DFT results

[r²SCAN+rVV10] single Ta adatom on Cu(111) with both in-plane lattice constants reduced by 1.5% (remark: this method missed its lab check on metal adatoms): adatom adsorption energy, E_ads = E(slab+atom) − E(slab) − E(atom) = -4.063 eV